formula  system  theory  remark  highest Γ-point phonon frequency [cm-1]
InI  sheet, +0.5% uniaxial strain in its plane, at right angles to a shortest lattice vector  DFT-PBE  without LO-TO splitting  101